First-principles data

- scission of surface-bound CH2CH into surface-bound CH2 and CH on Pt(111): harmonic transition-state theory on r²SCAN+rVV10//rev-vdW-DF2 (remark: the same calculation in rev-vdW-DF2 missed its lab check on barriers) 200 °C forward rate constant, log10(k/s⁻¹) -2.4, 300 °C forward rate constant, log10(k/s⁻¹) 0.4, 400 °C forward rate constant, log10(k/s⁻¹) 2.4, log10 of the backward rate constant in site⁻¹ s⁻¹ at 300 °C and unit coverages -1.7
- CH3C(O)CHO* → CH3C(CH)O* + O* on Cu(111): harmonic transition-state theory on optB88-vdW//rev-vdW-DF2 (remark: the same calculation in rev-vdW-DF2 missed its lab check on barriers) 200 °C forward rate constant, log10(k/s⁻¹) -1.8, 300 °C forward rate constant, log10(k/s⁻¹) 0.8, 400 °C forward rate constant, log10(k/s⁻¹) 2.7, log10 of the backward rate constant in site⁻¹ s⁻¹ at 300 °C and unit coverages 3.1, common logarithm of the reaction probability per molecule striking the surface from the gas at 300 °C -8.0
- surface reaction cyclo[CH(SiH3)CHCHCHCH](ads) → Cp(ads) + SiH3(ads) on tetragonal MoSi2(112) with Si termination: harmonic transition-state theory on rev-vdW-DF2 (remark: this method missed its lab check on barriers; a much lower path may exist) 200 °C forward rate constant, log10(k/s⁻¹) -1.9, 300 °C forward rate constant, log10(k/s⁻¹) 0.8, 400 °C forward rate constant, log10(k/s⁻¹) 2.7, common logarithm of the reaction probability per molecule striking the surface from the gas at 300 °C -3.1
- PH3(ads) → PH2(ads) + H(ads) on RhAl(110) with mixed Al/Rh termination: harmonic transition-state theory on RPBE//rev-vdW-DF2 (remark: the saddle is mainly another motion than the bond's breaking) 200 °C forward rate constant, log10(k/s⁻¹) 9.9, 300 °C forward rate constant, log10(k/s⁻¹) 10.2, 400 °C forward rate constant, log10(k/s⁻¹) 10.4, log10 of the backward rate constant in site⁻¹ s⁻¹ at 300 °C and unit coverages 6.2, common logarithm of the reaction probability per molecule striking the surface from the gas at 300 °C 0.0